PET-MAD (a learned potential) gives the Cu Σ11(113) boundary containing one tight-site vacancy per 2-fold cell a segregation energy per defect of -0.00536 eV, a boundary energy of 1.24 J/m² and an excess volume of 0.535 Å.

r²SCAN gives the Σ3(112) GB in Mo with a vacancy at its large-volume site, in a 2× supercell a segregation energy per defect of -0.483 eV and an excess volume of 0.498 Å.

r²SCAN (VASP, relaxed) gives As for Si in the film (site 8, with 3 Ti, 1 Ge and 1 Si as neighbours) at a contact of amorphous Ti0.50(Si,Ge)0.50 on Si0.5Ge0.5, sample 7 a segregation energy from the bulk of -1.33 eV, a shift of the electron barrier of -0.0921 eV and a volume added by the dopant of 1.54 Å³.

PET-MAD (a learned potential, unrelaxed) gives the amorphous Ti₀.₅₀(Si,Ge)0.50 contact to Si₀.₅Ge₀.₅ with Si replaced by S at film site 7 (neighbouring atoms 7 Ti, 2 Ge and 1 Si, wide sample 3) a segregation energy from the bulk of -2.24 eV.

r²SCAN (our DFT code) predicts that O2 on Os(0001) at -1% strain, with oxygen at 3/4 ML has a O2 dissociation barrier of 0.72 eV, a O2 dissociative adsorption energy of -2.60 eV and a work function before O2 arrives of 6.06 eV.

r²SCAN gives Sn for Si in plane 4 (site 1, with 4 Si as neighbours) at a contact of amorphous Pt0.50Si0.50 on Si, sample 3 a volume added by the dopant of 7.18 Å³, an energy left once the dopant is taken out of 0.0022 eV and a volume change left once the dopant is taken out, in size of 0.052 Å³.

LDA (SIESTA, on a learned potential's structure, single-ζ) gives a Σ9(221) grain boundary in Cu with S in hole 1 and its tight atom taken out a specific resistance of 0.8506 fΩ m².

PET-MAD (a learned potential) gives an oxygen adlayer on a Zr(0001) slab strained by +6.5% a O adsorption energy at 1/4 ML of -7.37 eV, a O adsorption energy from 1/4 to 1/2 ML of -6.95 eV, a O adsorption energy from 1/2 to 1 ML of -6.51 eV and a upright O vibration at 1/4 ML of 444 cm⁻¹.

a tunnelling model on HSE06 + spin-orbit coupling gives the Si/amorphous Ti₀.₅₀Si₀.₅₀ interface (sample 14) with P in place of Si at site 2 of layer 2 (neighboring atoms: 2 Ti and 3 Si) a log10 of the contact resistivity in Ω cm² of -9.21.

PET-MAD (a learned potential) gives adsorbed oxygen on a single-layer Al skin on V(110) (slab strained by -2.5%) a O adsorption energy at 1/4 ML of -4.82 eV, a O adsorption energy from 1/4 to 1/2 ML of -4.81 eV, a O adsorption energy from 1/2 to 1 ML of -5.31 eV and a upright O vibration at 1/4 ML of 425 cm⁻¹.

kinetic Monte Carlo on PET-MAD (a learned potential) predicts that oxygen on the Re(0001)-supported Ru monolayer following 30 L O₂ exposure at 400 K has an oxygen coverage of 0.85 ML.

BEEF-vdW (Quantum ESPRESSO, free layers: 2, k points: 12, layers: 4) predicts that an oxygen adlayer on an Ir(111) slab strained by +1% has a O adsorption energy at 1/4 ML of -1.60 eV and a upright O vibration at 1/4 ML of 450 cm⁻¹.

r²SCAN (our DFT code, free layers: 2, layers: 4) predicts that oxygen on the (111) face of iridium with a layer of platinum just beneath the top atomic layer has a O adsorption energy at 1/4 ML of -2.10 eV, a O adsorption energy from 1/4 to 1/2 ML of -1.65 eV, a O adsorption energy from 1/2 to 1 ML of -0.72 eV, a change in work function at 1/4 ML of 0.22 eV and a upright O vibration at 1/4 ML of 522 cm⁻¹.

r²SCAN (VASP, relaxed) gives Sb for Si in plane 4 (site 1, with 4 Si as neighbours) at a contact of amorphous Ni0.50Si0.50 on Si, sample 3 a segregation energy from the bulk of -0.542 eV, a shift of the electron barrier of -1.11 eV and a volume added by the dopant of 7.95 Å³.

kinetic Monte Carlo on the mean of r²SCAN and BEEF-vdW gives oxygen on the Pt(111)-supported Ru monolayer following 1 L O₂ exposure at 600 K an oxygen coverage of 0.078 ML.

r²SCAN (our DFT code, relaxing) predicts that a Σ = 11 (113) CSL boundary in copper (4-fold simulation cell) with S in place of the loosely packed Cu atom and C inserted in void 2 has a segregation energy per defect of -0.34 eV, a boundary energy of 0.0981 J/m² and an excess volume of 0.600 Å.

r²SCAN (VASP, relaxed) gives the Sb_Si point defect with 4 Ti, 2 Ge and 2 Si neighbours in amorphous Ti₀.₃₃(Si,Ge)0.67 at its contact with the Si₀.₅Ge₀.₅ substrate (site 7 of sample 4) a segregation energy from the bulk of -0.718 eV, a shift of the electron barrier of -0.0221 eV and a volume added by the dopant of 6.79 Å³.

HSE06 (VASP, on relaxed structures) gives the silicon jump along the CH₂-Si⁴⁺-O linkage in model A of the interface between (001) silicon and SiO₂ (CH₂ in place of one oxygen atom, around site 7, Si-O-Si bond angles of 131° and 134°) a formation energy relative to the atom in crystalline Si of 4.78 eV and an energy change in the hop of -1.33 eV.

BEEF-vdW (VASP, free layers: 2, layers: 5) gives O/Pt(111) a O adsorption energy at 1/4 ML of -1.03 eV, a O adsorption energy from 1/4 to 1/2 ML of -0.481 eV, a change in work function at 1/4 ML of 0.27 eV and a upright O vibration at 1/4 ML of 428 cm⁻¹.

PET-MAD (a learned potential) predicts that Rh Σ3(111) GB + B (interstitial, site 1) has a segregation energy per defect of -0.132 eV, a boundary energy of -0.29 J/m² and an excess volume of 0.903 Å.

LDA (SIESTA, on a learned potential's structure, single-ζ) gives a Σ7(123) grain boundary in W with O in hole 1 and Si for its tight atom a specific resistance of 2.039 fΩ m².

BEEF-vdW (VASP) gives O on the Pd(111)-supported Ru monolayer with an interlayer of Os (slab strained by +4%) a O adsorption energy at 1/4 ML of -2.97 eV, a O adsorption energy from 1/4 to 1/2 ML of -2.29 eV and a O adsorption energy from 1/2 to 1 ML of -1.86 eV.

BEEF-vdW (VASP) gives an oxygen adlayer on a Fe(110) slab strained by +6% a O adsorption energy at 1/4 ML of -3.22 eV and a upright O vibration at 1/4 ML of 428 cm⁻¹.

B3LYP-D4 (PySCF) gives the F₂(H₃C)Si-OSiF₃ molecule a Si-O bond energy of 6.287 eV and a reaction energy with a CF radical of -0.892 eV.